Simulation summary

DFT-HSE06 gives Ca1 Ge1 O7 Si1 Ti1 in P1, no. 1 a theoretical band gap of 4.96 eV.
DFT-PBEsol predicts that ordered In0.625Ga0.375P0.5As0.5 in Cm, no. 8 (remark: doubtful: the gap is so narrow that the bands may be inverted) has an electron effective mass of 0.03 m_e.